We ran PBEsol ΔSCF on HSE06 geometries on a Si atom (bonded to 1 O at 1.69 Å and 3 Si at 2.36 to 2.42 Å; 2.8 Å from the defect's centre; 2.6 Å into the Si from the interface) at a regular Si-Si bond with added Cl (charge -1; 1.1 Å into the Si from the interface) in a stack of structural model 2 of SiO$_{2}$ on (001)-oriented Si (remark: atoms' shifts narrowly missed their lab check; one small model of the interface; the passivant doesn't stay bonded at the defect; the frozen core made Si's shifts 12% too large in test molecules) and found that its silicon 2p core-electron binding energy relative to its average inside the Si with the defect absent is 0.57 eV, its initial-state part of ΔE$_{B}$(Si 2p) w.r.t. the mean E$_{B}$ of interior sites in the Si with the defect absent is 0.31 eV and its Si 2p final-state shift, referenced to the mean peak position in the interior of the pristine Si is 0.26 eV.